Computed values

| Formula | Functional | Remark | Result | measured |
|---|---|---|---|---|
| Si(111) with a Zr5Si3 overlayer, with Mg segregation | r²SCAN with HSE06 band edges | this method failed its lab check | electron barrier 0.38 eV; hole barrier 0.73 eV | - |
| amorphous Hf0.8Dy0.2O1.9 on 4H-SiC | r²SCAN with hybrid band edges | a learned potential made the glass; this method failed a lab check: barrier for electrons; 4f levels left out | electron barrier 0.86 eV | - |
| AlSb(001) with a ScP overlayer | r²SCAN with HSE06 band edges | this method failed its lab check | electron barrier 0.88 eV; hole barrier 0.69 eV | - |
| Bi(0001) on GaPO4(01−12) (berlinite structure) | r²SCAN+rVV10 with HSE06 band edges | - | electron barrier 2.26 eV | - |
| β-Ga2O3(100) with a PtGe2 overlayer | r²SCAN with HSE06 band edges | this method failed its lab check | electron barrier 0.70 eV; hole barrier 3.49 eV | - |
| 4H-SiC(000-1) with a HfAl3 overlayer | r²SCAN with HSE06 band edges | this method failed its lab check | electron barrier 2.21 eV; hole barrier 0.93 eV | - |
| Si(111) with a Cr overlayer | r²SCAN with HSE06 band edges | - | electron barrier 0.57 eV; hole barrier 0.55 eV | Cr on Si: Schottky barrier for electrons = 0.61 eV (thick diode, I-V), Schottky barrier for holes = 0.5 eV (p-type) |
| Cu3Sn(021) [Pmmn] contact on SrSe(100) [Fm-3m] | r²SCAN+rVV10 with HSE06 band edges | this method failed a lab check: a barrier's change between two metals on one substrate | electron barrier 1.10 eV; hole barrier 1.84 eV | - |
| AlGaN2(10-10) with a ScB2 overlayer | r²SCAN with HSE06 band edges | this method failed its lab check | electron barrier 1.67 eV; hole barrier 2.51 eV | - |
| InAlAs2(110) with a ZrB2 overlayer | r²SCAN with HSE06 band edges | this method failed a lab check: a barrier's change between two contacts on one III–V crystal; this method failed a lab check: a barrier's change between two nitrides or other such compounds on Si or Ge | electron barrier 0.46 eV; hole barrier 0.90 eV | - |
| 6H-SiC(000-1) with a Pd3B overlayer | r²SCAN with HSE06 band edges | this method failed its lab check | electron barrier 1.27 eV; hole barrier 1.64 eV | - |
| Al0.7Be0.3O1.16N0.13/GaN | r²SCAN with hybrid band edges | a learned potential made the glass; this method failed a lab check: barrier for electrons | electron barrier 2.421 eV | - |